trigonal AlScP2 [No. 156] by GGA-PBEsol (remark: without LO-TO splitting) => maximum zone-center phonon frequency (no LO-TO splitting) 387 cm⁻¹
hexagonal In [No. 194] by GGA-PBE (remark: without LO-TO splitting) => maximum zone-center phonon frequency (no LO-TO splitting) 106 cm⁻¹
cubic AlAgLi2 [No. 216], using the Li2AgSn cell parameters by rev-vdW-DF2 (remark: without LO-TO splitting) => maximum zone-center phonon frequency (no LO-TO splitting) 325 cm⁻¹
MgGeN2 [P3m1], +4.5% shear strain between [1-100] and [0001] by GGA-PBE (remark: without LO-TO splitting) => maximum zone-center phonon frequency (no LO-TO splitting) 794 cm⁻¹
orthorhombic AgInO [No. 67] by SevenNet-l3i5 (machine-learned potential) (remark: doubtful: it relaxed to a cell whose proportions differ from the given one's by over 8%; without LO-TO splitting) => maximum zone-center phonon frequency (no LO-TO splitting) 431 cm⁻¹
orthorhombic AlOCl [No. 59], +1% axial strain in the [100] direction by PBE+D3(BJ) (remark: without LO-TO splitting) => maximum zone-center phonon frequency (no LO-TO splitting) 798 cm⁻¹
CaZn5O6 [P-4m2] by rigid-ion Morse (force field) (remark: without LO-TO splitting) => maximum zone-center phonon frequency (no LO-TO splitting) 663 cm⁻¹
trigonal ZnCdTe2 [No. 156] by r²SCAN (remark: without LO-TO splitting) => maximum zone-center phonon frequency (no LO-TO splitting) 171 cm⁻¹
InS, 2D sheet, using the InSe cell parameters by GGA-PBE (remark: without LO-TO splitting) => maximum zone-center phonon frequency (no LO-TO splitting) 253 cm⁻¹
B2 RuAl [Pm-3m], -4.5% uniaxial strain along [001] by GGA-PBE (remark: without LO-TO splitting) => maximum zone-center phonon frequency (no LO-TO splitting) 321 cm⁻¹
trigonal HfSSe [No. 156], -2.4% isotropic strain within the (0001) plane by rev-vdW-DF2 (remark: without LO-TO splitting) => maximum zone-center phonon frequency (no LO-TO splitting) 310 cm⁻¹
trigonal GaIn2N3 [No. 164], +2.25% isotropic strain within the (10-10) plane by PW91 (remark: without LO-TO splitting) => maximum zone-center phonon frequency (no LO-TO splitting) 525 cm⁻¹
stannite ZnCu2SiS4 by MACE-MPA-0 (machine-learned potential) (remark: without LO-TO splitting) => maximum zone-center phonon frequency (no LO-TO splitting) 459 cm⁻¹
Sc2ZnSiO6 [P21/c] by SevenNet-0+D3(BJ) (machine-learned potential) (remark: without LO-TO splitting) => maximum zone-center phonon frequency (no LO-TO splitting) 731 cm⁻¹
PbZrO3 [P4mm] by GGA-PBEsol (remark: without LO-TO splitting) => maximum zone-center phonon frequency (no LO-TO splitting) 544 cm⁻¹
tetragonal AlTiP2 [No. 115] by SevenNet-l3i5 (machine-learned potential) (remark: without LO-TO splitting) => maximum zone-center phonon frequency (no LO-TO splitting) 377 cm⁻¹